DFT results

Q: What does RPBE give for CrPtS4 [#10]?
A: The electronic density of states near the Fermi level (within about 0.2 eV) is 0.428 states/eV per atom, the spin polarisation near the Fermi level is 39.22 % and the largest on-site spin moment is 2.421 Bohr magnetons.

Task: estimate the LDA result for zinc-blende gallium antimonide [#216].
Answer: Voigt–Reuss–Hill shear modulus 33.37 GPa, Hill-averaged Young's modulus 83.48 GPa, second-order elastic constant C11 87.06 GPa, second-order elastic constant C12 40.21 GPa, second-order elastic constant C44 42.31 GPa and Voigt-Reuss-Hill Poisson ratio ν_VRH 0.251
As measured, it has a shear modulus of 35.4 GPa (zincblende, isotropic polycrystal average), a Young's modulus of 88 GPa (zincblende, isotropic polycrystal average), a C11 of 88.39 GPa (single crystal, 298 K), a C12 of 40.33 GPa (single crystal, 293 K, ultrasonic), a C44 of 43.4 GPa and a Poisson's ratio of 0.31 (zincblende).

Task: estimate the PBE+D3(BJ) result for ZrPt3Se8 [#10] (at 2 GPa).
Answer: electronic density of states near the Fermi level (within about 0.4 eV) 0.281 states/eV per atom

Task: estimate the PBEsol result for SnGe2Si7 [#160].
Answer: calculated band-gap energy 0.0 eV

Task: estimate the TPSS result for a sheet of In2S3 (on the lattice of Sb2S3).
Answer: E_vac − E_CBM 4.0 eV

Task: estimate the rVV10 result for SnGeSbGaSe5 [#156].
Answer: ΔEf -0.3 eV atom⁻¹

Q: What does PET-OMat-S (machine-learned potential) give for NbV [#221]?
A: The second-order elastic constant C11 is 201.5 GPa, the second-order elastic constant C12 is 142.7 GPa and the second-order elastic constant C44 is -26.73 GPa.

Task: estimate the HSE06@PBE result for trigonal lithium niobate.
Answer: calculated band-gap energy 5.5 eV
Experiment gives LiNbO3 (R3c) an optical gap of 3.78 eV (single crystal, indirect, non-reduced crystal, optical absorption).

Q: What does PBE give for Na2MnCoAs2 [#115] (+1.6% biaxial strain in the (110) plane) (remark: doubtful)?
A: The electronic density of states near the Fermi level (within about 0.2 eV) is 0.629 states/eV per atom, the spin polarisation near the Fermi level is 5.97 % and the largest on-site spin moment is 2.428 Bohr magnetons.

Q: What does HSE06 give for Ba2Mn3As2O2 [#119] (-1% uniaxial strain along [110])?
A: The calculated band-gap energy is 0.0 eV.

Task: estimate the MACE-MPA-0 (machine-learned potential) result for Ta3WC4 [Pm-3m].
Answer: lowest zone-centre optic mode frequency (negative when imaginary) 41.85 1/cm

Task: estimate the PBE+D3(BJ) result for Mg3HgO4 [#65].
Answer: electron effective mass 0.22 m0

Q: What does PBE give for SnSi4C [#8] (-2.25% biaxial strain in the (010) plane, other dimensions held)?
A: The E_strained − E_unstrained is 14.11 meV atom⁻¹ and the ⟨σ∥⟩ (tension positive) is -5.279 GPa.

Task: estimate the LDA result for Ca6PAsCl6 [#123].
Answer: calculated direct band gap 1.666 eV

Q: What does PET-OMAD-S (machine-learned potential) give for CaHf2W2S6 [#123] (remark: without LO-TO splitting)?
A: The ω_max(Γ) is 395 1/cm.

Task: estimate the PBEsol result for Rb4HgP2 [#166].
Answer: volume per atom 39 A^3/atom